| compound | case | method | remark | result |
|---|---|---|---|---|
| non-crystalline Si₃N₄ with 4.3 surface NH₂ and 4.3 surface NH per square nanometer | reaction N-H* + Ru(tmm)(CO)3 → N-Ru(CO)3(tmm·H)* (Ru(tmm)(CO)3 = tricarbonyl(trimethylenemethane)ruthenium) at a full inhibitor layer of butylamine (bound by BuNH2 → C4H11N*; 1.7 per nm²), less one molecule per cell,, at a gas pressure of 10 Pa, in a 1.16 nm² simulation cell | transition-state theory on HSE06-D3(BJ)//r²SCAN+rVV10 | not checked against measurements; a lower path may exist; from a constrained structure, not a true saddle; its edge-sharing tetrahedra may be unusually reactive; one patch of a glass that a learned potential made; the slab has a lower form; the true top may be higher; with estimated vibrations | log10 of the surface reaction rate constant relative to the adsorbed state, k in s⁻¹, T = 250 °C 2.7 |
| amorphous HfO₂ with 6.7 OH per 100 Å² of surface | reaction O-H* + Hf(NMe2)4 → O-Hf(NMe2)3* + HNMe2 (Hf(NMe2)4 = tetrakis(dimethylamido)hafnium) at a full inhibitor layer of benzenethiol (bound by PhSH + OH* → C6H5S* + H2O; 4.2 per nm²), less one molecule per cell,, at a gas pressure of 10 Pa, in a 1.19 nm² simulation cell | transition-state theory on optB88-vdW//r²SCAN+rVV10 | not checked against measurements; a surface atom is drawn up, over an unknown barrier; from a constrained structure, not a true saddle; one patch of a glass that a learned potential made; with estimated vibrations | log10 of the surface reaction rate constant relative to the adsorbed state, k in s⁻¹, T = 250 °C -5.0 |
| amorphous SiO₂ with 4.1 OH per 100 Å² of surface | reaction O-H* + Hf(MeCp)2Me2 → O-Hf(MeCp)Me2* + MeCpH (Hf(MeCp)2Me2 = dimethylbis(methylcyclopentadienyl)hafnium), at a gas pressure of 10 Pa, in a 1.45 nm² simulation cell | transition-state theory on HSE06-D3(BJ)//r²SCAN+rVV10 | r2SCAN+rVV10 missed its lab check on sticking probabilities; one patch of a glass that a learned potential made; the saddle may be that of another motion; the slab has a lower form; with estimated vibrations | log10 of the surface reaction rate constant relative to the adsorbed state, k in s⁻¹, T = 250 °C -2.1 |
| hydroxylated monoclinic ZrO₂ (1̄11) surface with a bridging OH density of 4.5 nm⁻² | reaction MoO2Cl2 → MoO2Cl* + Cl*, at a gas pressure of 10 Pa, in a 1.33 nm² simulation cell | transition-state theory on ωB97M-V//r²SCAN+rVV10 | r2SCAN+rVV10 missed its lab check on sticking probabilities; includes a rearrangement of the surface; other bonds change too; with estimated vibrations | log10 of the surface reaction rate constant relative to the adsorbed state, k in s⁻¹, T = 250 °C 7.0 |
| clean (0001) facet of Ru | reaction Hf(OtBu)4 → Hf(OtBu)3* + OtBu* (Hf(OtBu)4 = tetrakis(tert-butoxo)hafnium) at a full inhibitor layer of acetic acid (bound by AcOH → C2H3O2* + ½ H2; 7.6 per nm²), at a gas pressure of 10 Pa, in a 1.57 nm² simulation cell | transition-state theory on rev-vdW-DF2//r²SCAN+rVV10 | not checked against measurements; a surface atom is drawn up, over an unknown barrier; from a constrained structure, not a true saddle; the inhibitors move aside, over an unknown barrier; with estimated vibrations | log10 of the surface reaction rate constant relative to the adsorbed state, k in s⁻¹, T = 250 °C -62.0 |
| clean (110) facet of W | reaction PhPO3H2 → C6H6O3P* + H* (by O-H scission; PhPO3H2 = phenylphosphonic acid), at a gas pressure of 10 Pa, in a 1.13 nm² simulation cell | transition-state theory on rev-vdW-DF2//r²SCAN+rVV10 | this method missed its lab check on sticking probabilities | log10 of the surface reaction rate constant relative to the adsorbed state, k in s⁻¹, T = 250 °C 13.0; lg(k_rev/s⁻¹), T = 250 °C -4.1; lg of the reactive collision probability at the surface at 250 °C 0.0 |
| amorphous Ta₂O₅ with 4.7 OH per 100 Å² of surface | reaction [C6H5N]H* + Ru(EtCp)2 → [C6H5N]Ru(EtCp)* + EtCpH (Ru(EtCp)2 = bis(ethylcyclopentadienyl)ruthenium) at a full inhibitor layer of aniline (bound by aniline + OH* → C6H6N* + H2O; 3.9 per nm²), less one molecule per cell,, at a gas pressure of 10 Pa, in a 1.27 nm² simulation cell | transition-state theory on ωB97M-V//r²SCAN+rVV10 | not checked against measurements; crowded by its periodic images; one patch of a glass that a learned potential made; the slab has a lower form; with estimated vibrations | log10 of the surface reaction rate constant relative to the adsorbed state, k in s⁻¹, T = 250 °C -16.6 |
| clean TiN(100) surface | reaction Zr(NMe2)4 → Zr(NMe2)3* + NMe2* (Zr(NMe2)4 = tetrakis(dimethylamido)zirconium), at a gas pressure of 10 Pa, in a 1.16 nm² simulation cell | transition-state theory on optB88-vdW//r²SCAN+rVV10 | r2SCAN+rVV10 missed its lab check on sticking probabilities; crowded by its periodic images; with estimated vibrations | log10 of the surface reaction rate constant relative to the adsorbed state, k in s⁻¹, T = 250 °C 2.1 |
| clean (111) facet of Cu | reaction Hf(OtBu)4 → Hf(OtBu)3* + OtBu* (Hf(OtBu)4 = tetrakis(tert-butoxo)hafnium) at a full inhibitor layer of butylphosphonic acid (bound by BuPO3H2 → PC4H10O3* + ½ H2; 5.4 per nm²), at a gas pressure of 10 Pa, in a 1.48 nm² simulation cell | transition-state theory on optB88-vdW//r²SCAN+rVV10 | not checked against measurements; a structure isn't fully relaxed; a surface atom is drawn up, over an unknown barrier; from a constrained structure, not a true saddle; its electronic state is in doubt; with estimated vibrations | log10 of the surface reaction rate constant relative to the adsorbed state, k in s⁻¹, T = 250 °C -25.5 |
| Cu native-oxide surrogate, Cu₂O(100) with 5.6 bridging OH per square nanometer | reaction [C5H7O2]* + MoCl5 → Cl* + [C5H7O2]MoCl4* at a full inhibitor layer of acetylacetone (enol) (bound by Hacac + OH* → C5H7O2* + H2O; 2.8 per nm²), less one molecule per cell,, at a gas pressure of 10 Pa, in a 1.43 nm² simulation cell | transition-state theory on rev-vdW-DF2//r²SCAN+rVV10 | not checked against measurements; its electronic state is in doubt; with estimated vibrations | log10 of the surface reaction rate constant relative to the adsorbed state, k in s⁻¹, T = 400 °C 2.8 |
| amorphous Al₂O₃ with 7.2 OH per 100 Å² of surface | reaction [C6H5N]H* + HfCl4 → [C6H5N]HfCl3* + HCl at a full inhibitor layer of aniline (bound by aniline + OH* → C6H6N* + H2O; 4.5 per nm²), less one molecule per cell,, at a gas pressure of 10 Pa, in a 1.11 nm² simulation cell | transition-state theory on ωB97M-V//r²SCAN+rVV10 | not checked against measurements; one patch of a glass that a learned potential made; the slab has a lower form; with estimated vibrations | log10 of the surface reaction rate constant relative to the adsorbed state, k in s⁻¹, T = 250 °C -4.1 |
| amorphous TiO2 with 4.1 OH per nm² | reaction HfCpCl3 → Hf(C5H5)Cl2* + Cl* (HfCpCl3 = trichloro(cyclopentadienyl)hafnium), 1.46 nm² cell, gas at 10 Pa | transition-state theory on rev-vdW-DF2//r²SCAN+rVV10 | this method missed its lab check on sticking probabilities; one patch of a glass that a learned potential made; the saddle may be that of another motion | log10 of the surface reaction rate constant relative to the adsorbed state, k in s⁻¹, T = 250 °C 9.2 |
| Si(100) (2×1) reconstructed surface with every dimer atom capped by one H | reaction Si-H* + BuSH → Si-SBu* + H2 (BuSH = butanethiol), at a gas pressure of 10 Pa, in a 1.18 nm² simulation cell | transition-state theory on optB88-vdW//r²SCAN+rVV10 | r2SCAN+rVV10 missed its lab check on sticking probabilities; with estimated vibrations | log10 of the surface reaction rate constant relative to the adsorbed state, k in s⁻¹, T = 250 °C -3.2 |
| amorphous WO3 with 4.1 OH per nm² (a model of tungsten's native oxide) | reaction O-H* + MoO2(acac)2 → O-MoO(OH)(acac)2* (MoO2(acac)2 = bis(acetylacetonato)dioxomolybdenum), 1.46 nm² cell, gas at 10 Pa | transition-state theory on optB88-vdW//r²SCAN+rVV10 | r2SCAN+rVV10 missed its lab check on sticking probabilities; a lower path may exist; one patch of a glass that a learned potential made; with estimated vibrations | log10 of the surface reaction rate constant relative to the adsorbed state, k in s⁻¹, T = 250 °C 3.0 |